At the WC level, the (001) surface of galena (PbS) (space group Fm-3m) (9.0 Å film) (remark: doubtful: it includes the strain energy of another functional's geometry) shows a specific surface energy of 0.37 J m⁻².

At the PET-MAD-S 1.6 (machine-learned potential) level, the (100) surface of Ga4AlN5 (space group I-4) (7.1 Å film) shows a specific surface energy of 3.71 J m⁻².

According to PET-OMat-S+D3(BJ) (machine-learned potential), a zinc-blende GaN(110) slab (space group F-43m) (11.1 Å slab) has a specific surface energy of 2.14 J m⁻².

At the vdW-DF-cx level, the (001) surface of MoCr2Si6 (space group C222) (19.3 Å film) (remark: doubtful: it includes the strain energy of another functional's geometry) shows a specific surface energy of 2.32 J m⁻².